Simulation summary

crystal	symmetry	case	method	remark	result
LaZn3Si	#107	(100) surface, 6.2 Å slab	r2SCAN	-	workfunction 3.57 eV
HfPt3Se6Te2	#156	-	rev-vdW-DF2	-	density of electronic states g(E) within roughly 0.4 eV on either side of the Fermi level 0.282 states/eV per atom
4H-silver	#194	(11-20) surface, 8.6 Å slab	PBEsol	doubtful	density of electronic states g(E) within roughly 0.2 eV on either side of the Fermi level 0.146 states/eV per atom
Hf5Zr2N2	#12	boron on the nitrogen site, substituted fraction x = 1/8	r2SCAN	-	density of electronic states g(E) within roughly 0.4 eV on either side of the Fermi level 0.824 states/eV per atom
Mg3Ag4Al	#166	neutral magnesium on the aluminum site, 32-atom supercell, elemental reference states	HSE06	doubtful: it includes the strain energy of another functional's geometry	E_f -0.12 eV
HfTaS2Se2	P2/m	sheet, 1 layer	rev-vdW-DF2	-	density of electronic states g(E) within roughly 0.2 eV on either side of the Fermi level 0.358 states/eV per atom
Fr5HF4	I4/m	(100) surface, 9.7 Å film	HSE06	-	calculated band gap 2.86 eV
Zr2TiSe6	#162	nanosheet, 1L nanosheet	PET-OMAD-S (machine-learned potential)	doubtful: it includes the strain energy of another functional's geometry	formation energy -1.24 eV/atom
MgCd4S2Te3	#160	(11-20) surface, 8.8 Å slab	r2SCAN	-	surface energy 0.27 J m-2
Ag2GeSSe2	Cmc21	-	PBEsol	-	average volume per atom 23.6 Å^3/atom
Zr4MoGa3	#140	-	r2SCAN	-	density of electronic states g(E) within roughly 0.4 eV on either side of the Fermi level 0.865 states/eV per atom; VRH shear modulus G 51.07 GPa; VRH Young's modulus 135.6 GPa; second-order elastic constant C11 225.3 GPa; second-order elastic constant C12 101.0 GPa; second-order elastic constant C13 79.53 GPa
C15 YCo2	-	hafnium on the yttrium site, substituted fraction x = 1/8	MS2	-	density of electronic states g(E) within roughly 0.4 eV on either side of the Fermi level 0.744 states/eV per atom; spin polarization ratio near the Fermi energy -3.18 %; net spin magnetisation per cell 12.52 Bohr magnetons; maximum local spin moment 1.021 Bohr magnetons